First-principles data

[r2SCAN] amorphous InZnO_x (In/Zn = 1/5), Zn atom (bonded to 5 O; 3.22 Å from the defect) at interstitial H (charge +1; as a hydroxyl; nearest metals In at 2.5 Å, Zn at 2.5 Å, Zn at 2.6 Å, Zn at 2.8 Å and Zn at 2.8 Å) (remark: not checked against measurements; a learned potential made the glass; includes a lasting rearrangement of the glass; without the cell's charged background, about 0.2 eV higher per unit of positive charge; with the core hole its sign may differ): initial-state Zn 1s binding-energy shift (relative to its element's mean in the defect-free film) = -0.06 eV, initial-state Zn 1s binding-energy shift (relative to the same atom without the defect) = -0.12 eV
[optB88-vdW//rev-vdW-DF2] the reaction cyclo[C(O)CCHCHCHCH]* → cyclo[CCCHCHCHCH]* + O* on Ir(100) (remark: the same calculation in rev-vdW-DF2 missed its lab check): activation barrier from the adsorbed reactant = 1.16 eV
[rev-vdW-DF2//r2SCAN+rVV10] initially bare tetragonal SrTiO3(001), SrO-ended, after adsorbing 2.5 HBr per nm², reaction HBr(g) → HBr(surface, split or whole), 1.21 nm² cell (remark: not checked against measurements): mean reaction energy (from zero up to this coverage) = -2.34 eV, mean reaction energy (from 0.8 per nm² up to this coverage) = -2.20 eV
[a collision-limit estimate on ωB97M(2)//PBE0-D3(BJ)] gas-phase reaction [Ga(CF3)3]2 → 2 Ga(CF3)3 (remark: not checked against measurements): log10 of an upper bound on the high-pressure rate constant in s⁻¹ (200 °C) = 9.4, log10 of an upper bound on the high-pressure rate constant in s⁻¹ (300 °C) = 11.1, log10 of an upper bound on the high-pressure rate constant in s⁻¹ (400 °C) = 12.4
[transition-state theory on HSE06-D3(BJ)//r2SCAN+rVV10 with a CCSD(T) cluster correction] OH-terminated SiO2(101) (α-cristobalite, single silanols, 4.9 OH nm⁻²), etch step (*O)SiF2(CH3) + H2O(g) → *OH + SiF2(CH3)(OH)(g) (H2O breaking the last Si-O back bond), periodic slab with a lateral area of 1.63 nm² (remark: r2SCAN+rVV10 missed its lab check on barriers): log10 of the rate of crossing the barrier in s⁻¹ (from the gas at 1 Torr, per free site, 25 °C) = -17.0, log10 of the rate of crossing the barrier in s⁻¹ (from the gas at 1 Torr, per free site, 250 °C) = -9.1, log10 of the rate of crossing the barrier in s⁻¹ (from the gas at 1 Torr, per free site, 600 °C) = -4.8, log10 of the rate constant of crossing the barrier in s⁻¹ (from the adsorbed state, 25 °C) = -16.4, log10 of the rate constant of crossing the barrier in s⁻¹ (from the adsorbed state, 250 °C) = -4.4, log10 of the rate constant of crossing the barrier in s⁻¹ (from the adsorbed state, 600 °C) = 2.0
[r2SCAN-D4/SMD//B3LYP-D4 with 12 explicit outer waters] acid ionization of [Ag(C2H3O2)(H2O)2] to [Ag(C2H3O2)(OH)]⁻ and H⁺ with loss of H2O in aqueous solution, ligand, in any protonation state: acetate (remark: the same calculation in ωB97M-V/SMD missed its lab check; the method's mean absolute error on like measurements is 2.6 log units): pKa at 25 °C = 9.2
[r2SCAN+rVV10] atomic hydrogen (one atom) on freestanding 1L 1H-MoS2 with one vacancy in the top S sublayer (remark: r2SCAN+rVV10 missed the one such barrier measured): barrier to pass through the sheet from where it lands (from above) = 2.09 eV, barrier to pass through the sheet from where it lands (from below) = 0.80 eV, energy relative to the free atom (at the transition state for passing through) = -0.60 eV, energy relative to ½ H2 (at the transition state for passing through) = 1.73 eV, energy relative to an adatom on the pristine sheet (at the transition state for passing through) = 0.16 eV
[r2SCAN ΔSCF on r2SCAN+rVV10 geometries] hydroxylated m-HfO2(-111) with terminal and bridging OH coverages of 2.3 and 2.3 nm⁻², N atom (in C12H30N4W; bonded to 2 C and W, and to Hf of the surface; N-C 1.47 Å, N-W 2.14 Å, N-surface Hf 2.43 Å) of reacted W(NtBu)2(NMe2)2 (turned into C12H31N4OW (with OH from the slab, on Hf and O)), surface coverage 0.57 nm⁻² (remark: not checked against measurements; other products may be lower): core-level N 1s binding-energy shift (relative to N bonded to 2 C and W in gaseous W(NtBu)2(NMe2)2) = 0.04 eV, initial-state part of the N 1s shift (relative to N bonded to 2 C and W in gaseous W(NtBu)2(NMe2)2) = 1.10 eV, final-state (screening) part of the N 1s shift (relative to N bonded to 2 C and W in gaseous W(NtBu)2(NMe2)2) = -1.06 eV
[r2SCAN] amorphous InGaO_x (In/Ga = 1/2), O atom (bonded to 1 In and 2 Ga; 2.87 Å from the defect) at interstitial H (charge +1; as a hydroxyl; nearest metals Ga at 2.2 Å, Ga at 2.4 Å, Ga at 2.7 Å, Ga at 2.7 Å and Ga at 2.8 Å) (remark: such values missed their lab check; a learned potential made the glass; includes a lasting rearrangement of the glass): quadrupole coupling C_Q of ¹⁷O = 5.20 MHz, field-gradient asymmetry η = 0.66
[HSE06] anatase TiO2 (space group I41/amd), diffusion of interstitial N, path: the lowest for long-range travel within one plane, charge -1 (remark: not checked against measurements): migration barrier = 2.23 eV, migration volume (positive if pressure raises the barrier) = -0.4 Å³, slope of the migration barrier with tensile biaxial strain in the (001) plane = 19 meV/%, slope of the migration barrier with tensile strain under uniaxial stress along [100] (minimum over orientations) = -23 meV/%, slope of the migration barrier with tensile strain under uniaxial stress along [100] (maximum over orientations) = 38 meV/%
[r2SCAN ΔSCF] zinc-blende ZnS (space group F-43m), Pb on Zn's site, charge 0, atom: S with 3 Zn at 2.31 Å and 1 Pb at 2.74 Å, 2.7 Å from the defect (remark: such values missed their lab check, which had only other elements): core-level S 2p binding-energy shift (relative to the perfect crystal) = -0.52 eV, initial-state part of the S 2p shift (relative to the perfect crystal) = -0.36 eV, final-state (screening) part of the S 2p shift (relative to the perfect crystal) = -0.16 eV
[DD-RSH-CAM] Aurivillius-phase Ta2Bi2SrO9 (space group Cmc21), Be dopant on a Bi site: distance from the Be atom to its nearest neighbour, O (charge +3) = 1.52 Å, displacement of the Be atom from the lattice site (charge +3) = 1.24 Å, distance from the Be atom to its nearest neighbour, O (charge +2) = 1.53 Å, displacement of the Be atom from the lattice site (charge +2) = 1.46 Å, distance from the Be atom to its nearest neighbour, O (charge -1) = 1.54 Å, displacement of the Be atom from the lattice site (charge -1) = 1.19 Å